First-principles data

When the reaction Rh(acac)3* → Rh(acac)2* + acac* on Al/Rh-terminated RhAl(110) (acac: acetylacetonate) is calculated with harmonic transition-state theory on r2SCAN+rVV10//rev-vdW-DF2 (remark: the same calculation in rev-vdW-DF2 missed its lab check on barriers; DFT didn't follow the whole path), the decadic logarithm of the forward rate coefficient in s⁻¹ at 200 °C is 7.9, the decadic logarithm of the forward rate coefficient in s⁻¹ at 300 °C is 8.8, the decadic logarithm of the forward rate coefficient in s⁻¹ at 400 °C is 9.4, the base-10 logarithm of the per-site reverse rate constant in s⁻¹ at 300 °C and unit coverages is -13.8 and the log10 of the reactive sticking coefficient at 300 °C is -0.4.

We ran harmonic transition-state theory on optB88-vdW//rev-vdW-DF2 on the reaction CCHCHCHCCHC* → CCHCHCHC* + CHC* on Ni(111) (remark: the same calculation in rev-vdW-DF2 missed its lab check on barriers) and found that its decadic logarithm of the forward rate coefficient in s⁻¹ at 200 °C is 5.1, its decadic logarithm of the forward rate coefficient in s⁻¹ at 300 °C is 6.7, its decadic logarithm of the forward rate coefficient in s⁻¹ at 400 °C is 7.7 and its base-10 logarithm of the per-site reverse rate constant in s⁻¹ at 300 °C and unit coverages is 2.7.

We ran harmonic transition-state theory on rev-vdW-DF2 on SiH₂I₂* dissociation to SiHI₂* + H* on Si-terminated RhSi(011), a MnP-type structure indexed with b < a < c (remark: this method missed its lab check on barriers; it probably has a faster way to split; the saddle is mainly another motion than the bond's breaking) and found that its decadic logarithm of the forward rate coefficient in s⁻¹ at 200 °C is 12.0, its decadic logarithm of the forward rate coefficient in s⁻¹ at 300 °C is 12.1, its decadic logarithm of the forward rate coefficient in s⁻¹ at 400 °C is 12.1, its base-10 logarithm of the per-site reverse rate constant in s⁻¹ at 300 °C and unit coverages is 0.2 and its log10 of the reactive sticking coefficient at 300 °C is 0.0.

We ran harmonic transition-state theory on optB88-vdW//rev-vdW-DF2 on dissociation of adsorbed CH₃CH₂CH into CH₃CH₂C* and H* on Si-terminated Mo₃Si(110) (remark: the same calculation in rev-vdW-DF2 missed its lab check on barriers) and found that its decadic logarithm of the forward rate coefficient in s⁻¹ at 200 °C is 9.4, its decadic logarithm of the forward rate coefficient in s⁻¹ at 300 °C is 10.0, its decadic logarithm of the forward rate coefficient in s⁻¹ at 400 °C is 10.5 and its base-10 logarithm of the per-site reverse rate constant in s⁻¹ at 300 °C and unit coverages is 11.9.

When decomposition of adsorbed CNH to adsorbed NH and adsorbed atomic carbon on Co/Si-terminated CoSi(100) is calculated with harmonic transition-state theory on rev-vdW-DF2 (remark: this method missed its lab check on barriers), the decadic logarithm of the forward rate coefficient in s⁻¹ at 200 °C is -8.7, the decadic logarithm of the forward rate coefficient in s⁻¹ at 300 °C is -5.3 and the decadic logarithm of the forward rate coefficient in s⁻¹ at 400 °C is -2.9.

When SiCl₄* → SiCl₃* + Cl* on the Si-terminated tetragonal MoSi₂(112) surface is calculated with harmonic transition-state theory on RPBE//rev-vdW-DF2 (remark: the reactant is unbound in this method, so this means little), the decadic logarithm of the forward rate coefficient in s⁻¹ at 200 °C is 0.7, the decadic logarithm of the forward rate coefficient in s⁻¹ at 300 °C is 2.7 and the decadic logarithm of the forward rate coefficient in s⁻¹ at 400 °C is 4.2.

We ran harmonic transition-state theory on rev-vdW-DF2 on the reaction TiCpCl3* + H* → TiCpCl2* + HCl* on Al-terminated γ-TiAl(110) (remark: this method missed its lab check on barriers; probably too high; only an estimate, as no saddle converged) and found that its log10 of the forward rate coefficient in s⁻¹ per surface site at 200 °C, for unit coverages of the reactants is 4.9, its log10 of the forward rate coefficient in s⁻¹ per surface site at 300 °C, for unit coverages of the reactants is 6.6, its log10 of the forward rate coefficient in s⁻¹ per surface site at 400 °C, for unit coverages of the reactants is 7.7 and its base-10 logarithm of the per-site reverse rate constant in s⁻¹ at 300 °C and unit coverages is 13.1.

When the TiI₃(a) → TiI₂(a) + I(a) step on the C49-TiSi₂(021) slab terminated by Si (bulk cell with a < c < b) is calculated with harmonic transition-state theory on rev-vdW-DF2 (remark: this method missed its lab check on barriers), the decadic logarithm of the forward rate coefficient in s⁻¹ at 200 °C is 9.9, the decadic logarithm of the forward rate coefficient in s⁻¹ at 300 °C is 10.4, the decadic logarithm of the forward rate coefficient in s⁻¹ at 400 °C is 10.7 and the base-10 logarithm of the per-site reverse rate constant in s⁻¹ at 300 °C and unit coverages is 7.1.